Simulation summary

r2SCAN+rVV10 predicts that FC6H4NH2 adsorbed on methylated amorphous SiO2 (a model of SiOCH), with 2.8 Si-CH3 and 1.4 OH per nm² (1.45 nm² cell) (remark: one patch of a glass that a learned potential made; the slab may have a lower form) has a change in surface dipole moment per simulation cell upon adsorption (positive when its positive end faces outward) of 0.04 e Å, a zero-point vibrational energy correction to E_ads of 0.06 eV and an adsorption entropy from harmonic vibrational frequencies at 250 °C and 1 bar of -185 J/(mol K).
r2SCAN+rVV10 predicts that H2O adsorbed on a full inhibitor layer of benzotriazole (bound by benzotriazole + NH2* → C6H4N3* + NH3; 3.4 per nm²) on amorphous Si3N4 with 4.3 NH2 and 4.3 NH per nm² (1.16 nm² cell) (remark: one patch of a glass that a learned potential made; the slab has a lower form) has a change in surface dipole moment per simulation cell upon adsorption (positive when its positive end faces outward) of 0.00 e Å, a zero-point vibrational energy correction to E_ads of 0.10 eV and an adsorption entropy from harmonic vibrational frequencies at 250 °C and 1 bar of -138 J/(mol K).
r2SCAN+rVV10 gives tris(dimethylamino)(methyl)silane adsorbed on bare Mo(110) (1.12 nm² cell) a change in surface dipole moment per simulation cell upon adsorption (positive when its positive end faces outward) of 1.20 e Å, a work-function shift on adsorption of -1.97 eV, a zero-point vibrational energy correction to E_ads of 0.06 eV and an adsorption entropy from harmonic vibrational frequencies at 250 °C and 1 bar of -262 J/(mol K).
r2SCAN+rVV10 gives dimethylbis(methylcyclopentadienyl)hafnium adsorbed on amorphous Ta2O5 with 4.7 OH per nm² (1.27 nm² cell) (remark: one patch of a glass that a learned potential made; the slab has a lower form) a change in surface dipole moment per simulation cell upon adsorption (positive when its positive end faces outward) of 0.16 e Å, a zero-point vibrational energy correction to E_ads of 0.07 eV and an adsorption entropy from harmonic vibrational frequencies at 250 °C and 1 bar of -201 J/(mol K).
r2SCAN+rVV10 gives (dimethylamino)trimethylsilane adsorbed on bare WC(0001), ending in W (0.88 nm² surface unit cell) (remark: a lower, reacted state exists) a change in surface dipole moment per simulation cell upon adsorption (positive when its positive end faces outward) of 0.79 e Å, a work-function shift on adsorption of -1.64 eV, a zero-point vibrational energy correction to E_ads of 0.00 eV and an adsorption entropy from harmonic vibrational frequencies at 250 °C and 1 bar of -213 J/(mol K).
r2SCAN+rVV10 gives (ethylcyclopentadienyl)(pyrrolyl)ruthenium adsorbed on bare ruthenium(0001) (1.01 nm² surface unit cell) (remark: crowded by its periodic images; the adsorbed molecule has a nearly broken bond) a change in surface dipole moment per simulation cell upon adsorption (positive when its positive end faces outward) of 0.89 e Å, a work-function shift on adsorption of -1.63 eV, a zero-point vibrational energy correction to E_ads of -0.09 eV and an adsorption entropy from harmonic vibrational frequencies at 250 °C and 1 bar of -205 J/(mol K).
r2SCAN+rVV10 gives bis(dimethylamino)dimethylsilane adsorbed on bare tungsten(110) (1.13 nm² surface unit cell) a change in surface dipole moment per simulation cell upon adsorption (positive when its positive end faces outward) of 1.18 e Å, a work-function shift on adsorption of -1.89 eV, a zero-point vibrational energy correction to E_ads of 0.05 eV and an adsorption entropy from harmonic vibrational frequencies at 250 °C and 1 bar of -247 J/(mol K).
r2SCAN+rVV10 gives (2,4-dimethylpentadienyl)(ethylcyclopentadienyl)ruthenium adsorbed on amorphous HfO2 surface with an OH density of 6.7 nm⁻² (1.19 nm² surface unit cell) (remark: one patch of a glass that a learned potential made) a change in surface dipole moment per simulation cell upon adsorption (positive when its positive end faces outward) of 0.26 e Å, a zero-point vibrational energy correction to E_ads of 0.04 eV and an adsorption entropy from harmonic vibrational frequencies at 250 °C and 1 bar of -193 J/(mol K).
r2SCAN+rVV10 gives (1,3-cyclohexadiene)(p-cymene)ruthenium adsorbed on amorphous WO3 with 4.1 OH per nm² (a model of tungsten's native oxide) (1.46 nm² cell) (remark: an electron probably moves on adsorption; one patch of a glass that a learned potential made; the adsorbed molecule is an ion) a change in surface dipole moment per simulation cell upon adsorption (positive when its positive end faces outward) of 0.97 e Å, a zero-point vibrational energy correction to E_ads of 0.05 eV and an adsorption entropy from harmonic vibrational frequencies at 250 °C and 1 bar of -204 J/(mol K).
r2SCAN+rVV10 gives (ethylcyclopentadienyl)(pyrrolyl)ruthenium adsorbed on a-MoO3 surface (4.1 OH nm⁻²) representing the native oxide of molybdenum (1.46 nm² surface unit cell) (remark: one patch of a glass that a learned potential made) a change in surface dipole moment per simulation cell upon adsorption (positive when its positive end faces outward) of 1.05 e Å, a zero-point vibrational energy correction to E_ads of 0.03 eV and an adsorption entropy from harmonic vibrational frequencies at 250 °C and 1 bar of -197 J/(mol K).
r2SCAN+rVV10 predicts that butanethiol adsorbed on F-terminated TiN(111) (a full F monolayer on the sites of the next N layer) (0.93 nm² surface unit cell) has a change in surface dipole moment per simulation cell upon adsorption (positive when its positive end faces outward) of -0.10 e Å, a work-function shift on adsorption of 0.20 eV, a zero-point vibrational energy correction to E_ads of 0.02 eV and an adsorption entropy from harmonic vibrational frequencies at 250 °C and 1 bar of -164 J/(mol K).
r2SCAN+rVV10 gives isopropoxodimethylaluminium adsorbed on amorphous Al2O3 surface with an OH density of 7.2 nm⁻² (1.11 nm² surface unit cell) (remark: includes a surface proton's move; one patch of a glass that a learned potential made; the slab has a lower form) a change in surface dipole moment per simulation cell upon adsorption (positive when its positive end faces outward) of 0.06 e Å, a zero-point vibrational energy correction to E_ads of 0.14 eV and an adsorption entropy from harmonic vibrational frequencies at 250 °C and 1 bar of -251 J/(mol K).
r2SCAN+rVV10 gives (dimethylamino)trimethylsilane adsorbed on bare cobalt(0001) (0.84 nm² surface unit cell) a change in surface dipole moment per simulation cell upon adsorption (positive when its positive end faces outward) of 0.72 e Å, a work-function shift on adsorption of -1.55 eV, a zero-point vibrational energy correction to E_ads of 0.01 eV and an adsorption entropy from harmonic vibrational frequencies at 250 °C and 1 bar of -197 J/(mol K).
r2SCAN+rVV10 gives H2O adsorbed on a full inhibitor layer of bis(dimethylamino)dimethylsilane (bound by SiMe2(NMe2)2 + H* → SiC4H12N* + C2H7N; 2.3 per nm²) on hydroxylated monoclinic ZrO2(-111) with 4.5 bridging OH nm⁻² (1.33 nm² surface unit cell) a change in surface dipole moment per simulation cell upon adsorption (positive when its positive end faces outward) of 0.08 e Å, a zero-point vibrational energy correction to E_ads of 0.11 eV and an adsorption entropy from harmonic vibrational frequencies at 250 °C and 1 bar of -155 J/(mol K).
r2SCAN+rVV10 gives HfCl4 adsorbed on bare tantalum(110) (1.23 nm² surface unit cell) a change in surface dipole moment per simulation cell upon adsorption (positive when its positive end faces outward) of 0.36 e Å, a work-function shift on adsorption of -0.55 eV, a zero-point vibrational energy correction to E_ads of 0.01 eV and an adsorption entropy from harmonic vibrational frequencies at 250 °C and 1 bar of -182 J/(mol K).
r2SCAN+rVV10 gives tricarbonyl(cycloheptatriene)molybdenum adsorbed on H-passivated Si(100)-2×1 with each dimer atom bonded to one H (1.18 nm² surface unit cell) a change in surface dipole moment per simulation cell upon adsorption (positive when its positive end faces outward) of 0.30 e Å, a zero-point vibrational energy correction to E_ads of 0.01 eV and an adsorption entropy from harmonic vibrational frequencies at 250 °C and 1 bar of -188 J/(mol K).
r2SCAN+rVV10 gives bis(2,4-dimethylpentadienyl)ruthenium adsorbed on AlN(0001) with a mixed 3:1 NH2:NH3 termination, one group on every top Al atom (1.00 nm² surface unit cell) (remark: the polar slab has an unscreened field) a change in surface dipole moment per simulation cell upon adsorption (positive when its positive end faces outward) of -0.04 e Å, a zero-point vibrational energy correction to E_ads of 0.01 eV and an adsorption entropy from harmonic vibrational frequencies at 250 °C and 1 bar of -181 J/(mol K).
r2SCAN+rVV10 gives dimethylbis(methylcyclopentadienyl)hafnium adsorbed on amorphous TiO2 surface with an OH density of 4.1 nm⁻² (1.46 nm² surface unit cell) (remark: one patch of a glass that a learned potential made) a change in surface dipole moment per simulation cell upon adsorption (positive when its positive end faces outward) of 0.19 e Å, a zero-point vibrational energy correction to E_ads of 0.04 eV and an adsorption entropy from harmonic vibrational frequencies at 250 °C and 1 bar of -198 J/(mol K).
r2SCAN+rVV10 predicts that MoCl5 adsorbed on Ru(0001) surface covered by disordered RuO2 with 3.8 OH/nm² (Ru native-oxide model) (1.57 nm² surface unit cell) (remark: includes a change of the surface's moments; includes a rearrangement of the surface; one patch of a glass that a learned potential made) has a change in surface dipole moment per simulation cell upon adsorption (positive when its positive end faces outward) of -0.44 e Å, a work-function shift on adsorption of 0.51 eV, a zero-point vibrational energy correction to E_ads of 0.01 eV and an adsorption entropy from harmonic vibrational frequencies at 250 °C and 1 bar of -201 J/(mol K).
r2SCAN+rVV10 gives (dimethylamino)trimethylsilane adsorbed on La2O3(0001) (hexagonal, hydroxylated, 10.0 OH/nm²) (1.20 nm² surface unit cell) (remark: the slab has a lower form; the surface has many forms, and lower ones may exist) a change in surface dipole moment per simulation cell upon adsorption (positive when its positive end faces outward) of 0.13 e Å, a zero-point vibrational energy correction to E_ads of 0.05 eV and an adsorption entropy from harmonic vibrational frequencies at 250 °C and 1 bar of -190 J/(mol K).
r2SCAN+rVV10 gives acetic acid adsorbed on bare copper(111) (0.88 nm² surface unit cell) a change in surface dipole moment per simulation cell upon adsorption (positive when its positive end faces outward) of 0.54 e Å, a work-function shift on adsorption of -1.10 eV, a zero-point vibrational energy correction to E_ads of 0.00 eV and an adsorption entropy from harmonic vibrational frequencies at 250 °C and 1 bar of -150 J/(mol K).
r2SCAN+rVV10 gives dicarbonyl(cyclopentadienyl)cobalt adsorbed on Cu2O(100) with a bridging OH density of 5.6 nm⁻², as a model of the native oxide on Cu (1.43 nm² surface unit cell) a change in surface dipole moment per simulation cell upon adsorption (positive when its positive end faces outward) of 0.30 e Å, a zero-point vibrational energy correction to E_ads of 0.02 eV and an adsorption entropy from harmonic vibrational frequencies at 250 °C and 1 bar of -175 J/(mol K).